Crystal, Symmetry, Case, experiment, Functional, Result
L10 PtZn, No. 123, -, -, r2SCAN meta-GGA, bulk modulus B 198 GPa
hexagonal La2O2S, No. 164, treated as non-magnetic, "La2O2S (hexagonal, P-3m1): density = 5.81 g/cm³", r2SCAN meta-GGA, density ρ 5.72 g cm⁻³; cohesive energy 6.76 eV/atom